Computed values

Zr2Nb3SiCN3 [Cm, #8] / DFT-LDA (remark: doubtful: it includes the strain energy of another functional's geometry) / E_mix (ref. Zr2Nb3C2N3 and Zr2Nb3Si2N3, both Cm) 160.7 meV atom⁻¹